We ran HSE06 on the C_Si–F_C complex in 4H-SiC in P6₃mc, #186 (4H polytype, charge 0, spin 1/2, on the hexagonal site of Si and the quasi-cubic site of C, about Cs symmetry, nucleus: Si with 4 C at 1.88 to 1.90 Å, 2.64 Å from the atom with the most spin, mean of 2 alike) (remark: the isotropic part lacks core polarization) and found that its ²⁹Si Fermi contact term is -60.5 MHz and its axial component b of the ²⁹Si hyperfine tensor (A∥ = a + 2b) is -3.39 MHz.
We ran DD-PBE0 on HSE06 geometries on S_Si in diamond cubic Si in Fd-3m, #227 (charge +1, spin 1/2, about Td symmetry, nucleus: Si with 4 Si at 2.34 to 2.37 Å, 2.34 Å from the atom with the most spin, mean of 12 alike) (remark: the isotropic part lacks core polarization) and found that its ²⁹Si Fermi contact term is 4.82 MHz and its axial component b of the ²⁹Si hyperfine tensor (A∥ = a + 2b) is 0.13 MHz.